Calculated properties

crystal, symmetry, theory, remark, highest zone-center phonon [cm-1]
In2BP2Sb, "P3m1, trigonal", r2SCAN, without LO-TO splitting, 526